DFT results

At the PW91 level, YFe5 (P6/mmm) (-2% biaxial strain in the (0001) plane) shows a magnetic moment of 1.43 μ_B/atom.
At the DFT (PBEsol) level, RuV<sub>2</sub>NbO<sub>8</sub> (Cm) (+0.75% uniaxial strain along [001]) shows a magnetic moment of 0.08 μ_B/atom.
According to DFT (PBEsol), ScMn2AlAs (I4mm) has a magnetic moment of 0.80 μ_B/atom.
At the DFT (PBE) level, a freestanding sheet of Ti2Sn2ReSe10 shows a magnetic moment of 0.04 μ_B/atom.